Simulation summary

Calculations on Co1 Hf1 Si3 (space group Cmmm, orthorhombic) with hybrid DFT (HSE06) yield a density of states within about 0.2 eV of the Fermi level of 0.206 states/eV per atom.

Calculations on Se3 Ti2 (space group R-3, rhombohedral) with SCAN (remark: doubtful: it includes the strain energy of another functional's geometry) yield a formation energy of -1.32 eV/atom.

With HSE06+D3(BJ), we obtain for Nb3Te2Se4 (space group P1) a density of states within about 0.4 eV of the Fermi level of 0.606 states/eV per atom and an energy of mixing from NbSe2 and NbTe2 in the R3m structure of 11.90 meV/atom.

Calculations on Fe substituting for Co in Hf3RhCo2 (space group P4/mmm) (1 in 8) with AM05 yield a density of states within about 0.4 eV of the Fermi level of 0.919 states/eV per atom and a spin polarisation near the Fermi level of -1.33 %.

With DFT (PBEsol), we obtain for Co1 Fe1 Mn1 Pd1 (space group P4mm, tetragonal) (remark: without LO-TO splitting) a highest zone-center phonon of 288 cm-1.

With r2SCAN+rVV10, we obtain for the (110) surface of K2MnH6 (space group Fm-3m) (8.6 Å film) an electron affinity of 2.90 eV.

With PET-OMat-S (machine-learned potential), we obtain for Se substituting for As in KLi2As (space group R-3m) (1 in 16) a substitution energy of -1.01 eV.

Calculations on tantala (space group Pbam, orthorhombic) with DFT (r2SCAN) yield a calculated widest gap near the Fermi level of 3.469 eV and a calculated gap between filled and empty levels of 3.469 eV. In the lab, Ta2O5 (phase not stated) shows a band gap of 3.9 eV.